Computed values

Calculations on a Ga atom (bonded to 4 O; 3.55 Å from the defect) at an O vacancy (charge 0; the missing O was bonded to 2 In, 1 Ga and 1 Zn; nearest metals Zn at 1.8 Å, In at 1.9 Å, In at 2.7 Å, Ga at 3.3 Å and Ga at 3.5 Å) in a-InGaZnO4 (cooling rate 270 K/ps) with r²SCAN (remark: such values missed their lab check; a learned potential made the glass; includes a lasting rearrangement of the glass) yield a ⁷¹Ga quadrupole coupling constant (C_Q) of -8.9 MHz and a quadrupolar asymmetry of 0.62.